Q: What does r2SCAN meta-GGA give for a pair made of a H interstitial defect and Li incorporated on the Ga sublattice in monoclinic Ga$_{2}$O$_{3}$ (charge 0, at a 4-fold site of Ga, C1 symmetry, local vibrational mode: the highest of 2, mainly a stretch of O-H) (remark: a nearby empty level may soften the modes too much)?
A: The anharmonic fundamental wavenumber (along this mode alone) is 3489 cm-1, the anharmonic first-overtone wavenumber is 6798 cm-1, the anharmonic fundamental wavenumber (with D in place of H) is 2573 cm-1, the anharmonic H/D wavenumber ratio is 1.356 and the anharmonic change of the wavenumber (from the harmonic one) is -4.7 %.

Q: What does r2SCAN meta-GGA give for a pair made of a H interstitial defect and Be incorporated on the Ga sublattice in CuAu-I ordered InGaAs$_{2}$ (space group P-4m2, No. 115) (In and Ga in alternate (001) planes (the real alloy is mostly random), charge 0, Cs symmetry, local vibrational mode: the highest of 6, mainly a stretch of As-H) (remark: the cell may be too small)?
A: The anharmonic fundamental wavenumber (along this mode alone) is 1947 cm-1, the anharmonic first-overtone wavenumber is 3823 cm-1, the anharmonic fundamental wavenumber (with D in place of H) is 1402 cm-1, the anharmonic H/D wavenumber ratio is 1.388 and the anharmonic change of the wavenumber (from the harmonic one) is -4.5 %.